Simulation summary

| Formula | Space group | Theory | Re ε$_r$ at 633 nm wavelength | Imaginary part of the dielectric function at 633 nm |
|---|---|---|---|---|
| Mg3PtAu2Ga3 | P-62m | r²SCAN | -19 | 18 |
| Cu$_5$Ag$_4$ | I4/mmm | r²SCAN | -14 | 5.5 |
| Ag2Zn3Al2 | C2/m | r²SCAN | -25 | 21 |
| VCrAl | P3m1 | r²SCAN | 14 | 21 |
| ZrTaIr$_2$ | Amm2 | r²SCAN | 9.8 | 23 |
| Zr2Co3Si4 | Cmce | r²SCAN | 3.9 | 15 |
| Ta$_2$Nb$_5$Pd$_2$ | P$\bar{1}$ | r²SCAN | -9.2 | 25 |
| Ta$_2$Nb$_6$Mo | P$\bar{1}$ | r²SCAN | -2.5 | 20 |
| Sr3CaAl8 | P3m1 | r²SCAN | -4.9 | 15 |
| Hf5Ga3 | P63/mcm | r²SCAN | 6.2 | 24 |
| ordered Hf$_{0.5}$Ti$_{0.5}$Zn$_2$ | F$\bar{4}$3m | r²SCAN | -4.0 | 19 |
| Mg$_4$NiAg$_3$ | P4/mmm | r²SCAN | -9.9 | 16 |
| Y4Rh7Sn6 | Im-3m | r²SCAN | -1.3 | 26 |
| La2MgAu3Sn4 | P-4m2 | r²SCAN | 2.4 | 23 |
| ordered La$_3$PSe$_{0.5}$S$_{1.5}$ | C2/m | r2SCAN+rVV10 | 1.5 | 1.3 |
| SrAgAs | P$\bar{6}$2m | r²SCAN | 13 | 6.0 |
| RhIr5 | P4/mmm | r²SCAN | -24 | 38 |
| Zr4Au3In | P4/mmm | r²SCAN | -1.1 | 11 |
| Mg4Ir3Cu | I4/mmm | r²SCAN | -11 | 15 |
| Pd$_2$CuAu$_3$In$_3$ | P$\bar{6}$2m | r²SCAN | -14 | 8.2 |
| Sc$_6$SnSb$_5$ | C2/m | r2SCAN+rVV10 | 6.2 | 14 |
| CoAuSe$_2$ | P6$_3$/mmc | r²SCAN | 12 | 16 |
| Sc$_3$Sb$_2$O$_2$ | C2/m | r²SCAN | 10 | 10 |
| VNiGa | I4mm | r²SCAN | 6.8 | 24 |